Computed values

Formula  Space group  Case  Theory  Result
Li3AgCl4  I-42m, no. 121  -  DFT-r2SCAN  frequency of the lowest Γ-point optical mode (negative values denote imaginary frequencies) 54.18 1/cm; average ε∞ 2.672; directionally averaged long-wavelength refractive index 1.635; birefringence Δn (ne − no) -0.004
Li2LaLuTe4  P2/m  -  DFT-PBEsol  frequency of the lowest Γ-point optical mode (negative values denote imaginary frequencies) 40.07 1/cm
C40 chromium disilicide  P6222, no. 180  uniaxial strain ε = +3% along [11-20]  DFT-PBEsol  frequency of the lowest Γ-point optical mode (negative values denote imaginary frequencies) 200.7 1/cm
InGa3PSb2As  Pmm2, no. 25  -  DFT-HSE06  frequency of the lowest Γ-point optical mode (negative values denote imaginary frequencies) 57.78 1/cm
InAl5P4As2  P3m1, no. 156  -  DFT-r2SCAN  frequency of the lowest Γ-point optical mode (negative values denote imaginary frequencies) 41.72 1/cm
α-oxygen  -  pressurized to 1.5 GPa  MACE-MPA-0+D3(BJ) (machine-learned potential)  frequency of the lowest Γ-point optical mode (negative values denote imaginary frequencies) 103.1 1/cm
Mg3Mn3Se4Te2  P3m1, no. 156  lattice parameters set to Mg3Zn3Se4Te2 values  DFT-PBEsol  frequency of the lowest Γ-point optical mode (negative values denote imaginary frequencies) 18.40 1/cm
Ge4SSeTe2  R3m  -  DFT-PBEsol  frequency of the lowest Γ-point optical mode (negative values denote imaginary frequencies) 46.20 1/cm
KNaIn2Br4  P2/m, no. 10  -  DFT-r2SCAN  frequency of the lowest Γ-point optical mode (negative values denote imaginary frequencies) 16.46 1/cm; average ε∞ 3.687; directionally averaged long-wavelength refractive index 1.920
Sn7C  P-43m, no. 215  strained +3% in shear between [001] and [110]  DFT-r2SCAN  frequency of the lowest Γ-point optical mode (negative values denote imaginary frequencies) 43.66 1/cm
iron monosulfide  P4/nmm, no. 129  -  rVV10  frequency of the lowest Γ-point optical mode (negative values denote imaginary frequencies) 242.9 1/cm
ordered ReS0.5Se1.5  P-3m1, no. 164  -  vdW-DF-cx  frequency of the lowest Γ-point optical mode (negative values denote imaginary frequencies) -205.5 1/cm
CaZnSn  P63mc, no. 186  pressurized to 1 GPa  PET-MAD-S 1.6 (machine-learned potential)  frequency of the lowest Γ-point optical mode (negative values denote imaginary frequencies) 90.68 1/cm
inverse Heusler Mn2RuSn  F-43m  -1.5% biaxial strain in the (111) plane  DFT-r2SCAN  frequency of the lowest Γ-point optical mode (negative values denote imaginary frequencies) 145.6 1/cm
Ir4N  Pm-3m, no. 221  lattice parameters set to Co4N values  DFT-r2SCAN  frequency of the lowest Γ-point optical mode (negative values denote imaginary frequencies) -211.8 1/cm
K2YBiS4  P2/m, no. 10  uniaxial strain ε = +0.75% along [100]  DFT-HSE06  frequency of the lowest Γ-point optical mode (negative values denote imaginary frequencies) 49.05 1/cm
Cd2Pb2S3Te  R3m, no. 160  -  PET-OMAD-S+D3(BJ) (machine-learned potential)  frequency of the lowest Γ-point optical mode (negative values denote imaginary frequencies) -31.11 1/cm
CaCu2SiSe4  I-42m, no. 121  -  r²SCAN+D4  frequency of the lowest Γ-point optical mode (negative values denote imaginary frequencies) 35.99 1/cm; average ε∞ 7.048; directionally averaged long-wavelength refractive index 2.655
La2LuScO6  P21/c, no. 14  -  DFT-PBEsol  frequency of the lowest Γ-point optical mode (negative values denote imaginary frequencies) 79.27 1/cm; average ε∞ 4.932; directionally averaged long-wavelength refractive index 2.221
Fe7Al2  P-3m1, no. 164  pressurized to 9 GPa  DFT-r2SCAN  frequency of the lowest Γ-point optical mode (negative values denote imaginary frequencies) 135.7 1/cm
Hf2SnS4Se2  P-3m1, no. 164  -  r²SCAN+D3(BJ)-ATM  frequency of the lowest Γ-point optical mode (negative values denote imaginary frequencies) 16.31 1/cm; average ε∞ 7.535; directionally averaged long-wavelength refractive index 2.745
Sr2Cr3As2O2  I-4m2, no. 119  pressurized to 8 GPa  DFT-r2SCAN  frequency of the lowest Γ-point optical mode (negative values denote imaginary frequencies) 110.7 1/cm
Cu4Hg2SiGeS8  Pm, no. 6  uniaxial strain ε = +0.5% along [100]  DFT-PBEsol  frequency of the lowest Γ-point optical mode (negative values denote imaginary frequencies) 33.35 1/cm
Ru3Cu  Pmmm, no. 47  -  DFT-PBEsol  frequency of the lowest Γ-point optical mode (negative values denote imaginary frequencies) 133.1 1/cm; electron-phonon coupling strength λ 0.729; electronic mean free path at T = 300 K 3.101 nm